DFT results

| Crystal | Symmetry | System | Theory | Remark | Result |
|---|---|---|---|---|---|
| dititanium nitride (Ti2N) | P4_2/mnm | anti-rutile-type structure, in tension along [100], other stresses relaxed | r²SCAN | - | ρv² of the slowest elastic wave at 22.5% elongation 27.8 GPa |
| vanadium metal (V) | Im-3m | in tension along [111], other stresses relaxed | r²SCAN | past the first instability in r2SCAN | ρv² of the slowest elastic wave at 27.5% elongation -1.0 GPa; ρv² of the slowest elastic wave at 30% elongation -9.3 GPa; ρv² of the slowest elastic wave at 35% elongation -24.3 GPa |
| cobalt metal (Co) | P6_3/mmc | in tension along [10-11], other stresses relaxed | PBEsol | - | ρv² of the slowest elastic wave at 7.5% elongation 11.8 GPa |
| wolfram (W) | Pm-3n | A15 structure, in shear on (001) along [110], other stresses relaxed | r²SCAN | past the first instability in r2SCAN | stiffness of the softest long-wavelength acoustic mode at a shear strain of 28% -6.1 GPa |
| Mo3Al | Pm-3n | Cr3Si-type structure, in tension along [100], other stresses relaxed | r²SCAN | past the first instability in r2SCAN | ρv² of the slowest elastic wave at 20% elongation 28.2 GPa |
| niobium trialuminide (NbAl3) | I4/mmm | D022 structure, in shear on (010) along [100], other stresses relaxed | r²SCAN | - | stiffness of the softest long-wavelength acoustic mode at a shear strain of 24.5% 12.8 GPa |
| titanium disilicide (TiSi2) | Fddd | C54 structure, axes b < a < c, in hydrostatic tension | r²SCAN | - | ρv² of the softest acoustic branch in the long-wave limit (mean linear strain ε = 6%) 59.7 GPa; ρv² of the softest acoustic branch in the long-wave limit (mean linear strain ε = 8%) 26.7 GPa |